When Al2In (R-3m, no. 166) is calculated with OFR2, the average DOS within approximately ±0.2 eV of the Fermi level is 0.374 states/eV per atom. We ran PBEsol on FeMn2Nb3Ru6 (Immm, no. 71) (remark: doubtful: the average over energy may be far from the value at the Fermi level itself, and can even change the other way) and found that its average DOS within approximately ±0.4 eV of the Fermi level is 0.753 states/eV per atom. We ran revM06 on BaIn4O9Sr2 (R32, no. 155) and found that its theoretical smallest valence-to-conduction band gap at the same k-point is 4.859 eV. When LaSc5N6 (P-3m1) is calculated with PBEsol, the formation energy from the elements is -1.86 eV per atom. When GaNbNi6 (P-6m2, no. 187) is calculated with SevenNet-l3i5 (machine-learned potential), the isotropic shear modulus μ (Hill approximation) is 63.27 GPa, the modulus of elasticity (Hill average) is 172.7 GPa, the elastic tensor component C11 is 305.5 GPa, the elastic tensor component C12 is 176.0 GPa, the elastic tensor component C13 is 154.7 GPa and the elastic tensor component C33 is 338.2 GPa. When AuO2Y (R-3m, no. 166) is calculated with MACE-MPA-0 (machine-learned potential), the min. optical phonon freq. at Γ (imag. as negative) is 88.00 1/cm. We ran PBE0 on Hg2PbS3 (Cc, no. 9) (remark: doubtful: it relaxed to a cell whose proportions differ from the given one's by over 8%) and found that its cell volume per atom is 28.3 A^3/atom. When HfZrCS (R3m) is calculated with PBEsol, the a-axis length is 3.352 Å, the unit-cell parameter c is 18.18 Å, the ρ is 8.839 g/cm^3 and the mean nearest-neighbor separation is 2.367 Å.